Calculated properties

* Sc2TaN3 in P63/mmc: DFT (r2SCAN) net moment 0.00 μB per atom
* Ta₆NbVP₈ in Pmm2, orthorhombic: DFT (PBEsol) net moment 0.00 μB per atom
* MoBe₂ in Fd-3m, cubic: DFT (PBEsol) net moment 0.00 μB per atom
* Fe₇CrMo₁₂O₄₈ in P1, triclinic: r²SCAN+U (remark: the magnetic order is undecided) net moment 0.03 μB per atom
* V₂O₅ in C2, monoclinic: hybrid DFT (HSE06) net moment 0.00 μB per atom
* Y₂MgNiO₆ in P2₁/c, monoclinic: DFT (r2SCAN) net moment 0.00 μB per atom
* Yb5PtSe4 in I4/m: r²SCAN+rVV10 net moment 0.00 μB per atom
* Sc4As3Te in Pm-3m: r²SCAN+rVV10 net moment 0.00 μB per atom
* Zn₂Be₃GeSi₄N₁₀ in Pmc2₁, orthorhombic: hybrid DFT (HSE06) net moment 0.00 μB per atom
* Li2Pd2B in P4/mbm: DFT (r2SCAN) net moment 0.00 μB per atom
* SnGeI₄ in P2/m, monoclinic: DFT (r2SCAN) net moment 0.00 μB per atom
* Ir₆Sn₅B₂ in P-62m, hexagonal: DFT (r2SCAN) net moment 0.00 μB per atom
* Zn₇Ge(SH)₈Cl₈ in P1, triclinic: DFT (r2SCAN) net moment 0.00 μB per atom
* K2BaAu4 in Pmma: DFT (r2SCAN) net moment 0.00 μB per atom
* Al8Cr7Se20 in C2/m: r²SCAN+rVV10 (remark: the magnetic order is undecided) net moment 0.74 μB per atom
* Pr3Sm2Ge3 in P4/m: DFT (r2SCAN) (remark: 4f moments left out) net moment 0.34 μB per atom
* Ti₄AuGa₂Al₉ in I4/mmm, tetragonal: DFT (r2SCAN) net moment 0.00 μB per atom
* Sc₄Se₃SCl₄ in Cmm2, orthorhombic: r²SCAN+D4 net moment 0.00 μB per atom
* YHfTaO₆ in P2₁/c, monoclinic: DFT (r2SCAN) net moment 0.00 μB per atom
* Ca₂Hf₃S₈ in Pbam, orthorhombic: DFT (r2SCAN) net moment 0.00 μB per atom
* Li₃MgTaO₅ in P-1, triclinic: DFT (PBEsol) net moment 0.00 μB per atom
* TaNb2O6 in P42/mnm: DFT (r2SCAN) net moment 0.00 μB per atom
* Ca₈HgGe₁₅O₄₀ in Pm, monoclinic: r²SCANh net moment 0.00 μB per atom
* TlF₃ in Pnma, orthorhombic: DFT (r2SCAN) net moment 0.00 μB per atom
* Ni₅Pt₄ in C2/m, monoclinic: DFT (r2SCAN) (remark: the magnetic order is undecided) net moment 0.65 μB per atom
* SrBe₂BO₄F in P31c, trigonal: DFT (r2SCAN) net moment 0.00 μB per atom
* Pr₂NiSn₆ in Cmmm, orthorhombic: DFT (r2SCAN) (remark: 4f moments left out) net moment 0.00 μB per atom
* Cd₄(BH₄)I₇ in P3m1, trigonal: r²SCAN+rVV10 net moment 0.00 μB per atom
* MnFe₂B in Pnma, orthorhombic: DFT (r2SCAN) net moment 1.95 μB per atom
* ScTaC in R-3m, rhombohedral: DFT (r2SCAN) net moment 0.00 μB per atom
* Li₄SrMg₄ in I4/mmm, tetragonal: DFT (r2SCAN) net moment 0.00 μB per atom
* Bi₂Pt₂AuTe₄ in C2/m, monoclinic: r²SCAN+D4 net moment 0.00 μB per atom